First-principles data

orthorhombic Ti2Ge3Si (C2221), (001) slab by r²SCAN => surface energy σ 1.74 J/m^2
orthorhombic HfGaGe (hafnium gallium germanide) (Cmcm), (021) slab by r²SCAN+rVV10 => surface energy σ 1.63 J/m^2
InAsTe3 (P21/c), (100) surface by r²SCAN => surface energy σ 0.04 J/m^2
rhombohedral intermetallic ScZrNi2Sn2 (R3m), (0001) slab, non-spin-polarized by r²SCAN => surface energy σ 1.51 J/m^2
Ag2InBS4 (I-4), (102) surface by r²SCAN => surface energy σ 0.41 J/m^2
orthorhombic intermetallic MnPtZn2 (Pmmn), (011) slab by r²SCAN => surface energy σ 1.37 J/m^2
triclinic BaTi6O13 (barium hexatitanate) (P-1), (100) slab by r²SCAN => surface energy σ 0.75 J/m^2
rhombohedral Bi2SeS2 (R-3m), (0001) slab by r²SCAN => surface energy σ 0.03 J/m^2
tetragonal intermetallic Nb5GaSn2 (I4/mcm), (110) slab by r²SCAN+rVV10 => surface energy σ 2.18 J/m^2
orthorhombic Ti4CuO2 (titanium copper oxide) (Cmcm), (011) slab by r²SCAN => surface energy σ 2.01 J/m^2
monoclinic Y5SnTe5 (yttrium tin telluride) (C2/m), (101) slab by r²SCAN+rVV10 => surface energy σ 0.63 J/m^2
Sc4As2O (I4/mmm), (101) surface by r²SCAN+rVV10 => surface energy σ 1.15 J/m^2
trigonal MgZrN2 (magnesium zirconium nitride) (P3m1), (10-13) slab by r²SCAN (remark: may be polar) => surface energy σ 1.78 J/m^2
tetragonal intermetallic Ti2Ta3Mo4 (I4/mmm), (107) slab by r²SCAN => surface energy σ 2.61 J/m^2
orthorhombic NbNiP (niobium nickel phosphide) (Pnma), (013) slab, non-spin-polarized by r²SCAN => surface energy σ 2.03 J/m^2
tetragonal Sc2CdGe2 (scandium cadmium germanide) (P4/mbm), (100) slab by r²SCAN => surface energy σ 1.14 J/m^2
La3InTe6 (Cmc21), (221) surface by r²SCAN => surface energy σ 0.38 J/m^2
Sr3Rh4Sn4 (I-43m), (110) surface by r²SCAN => surface energy σ 1.04 J/m^2
orthorhombic intermetallic VMo (Cmmm), (131) slab by r²SCAN => surface energy σ 3.16 J/m^2
orthorhombic Ca3In2Ge3 (calcium indium germanide) (Pnma), (201) slab by r²SCAN => surface energy σ 0.82 J/m^2
orthorhombic CaHf3N4 (calcium hafnium nitride) (Cmmm), (021) slab by r²SCAN => surface energy σ 1.42 J/m^2
monoclinic Mg2Cd2Te3Se (Cm), (40-1) slab by r²SCAN+rVV10 => surface energy σ 0.48 J/m^2
trigonal intermetallic Pt2Al3 (P-3m1), (10-10) slab by r²SCAN+rVV10 => surface energy σ 1.85 J/m^2
cubic HgIn2S4 (mercury indium sulfide) (Fd-3m), (100) slab by r²SCAN => surface energy σ 0.42 J/m^2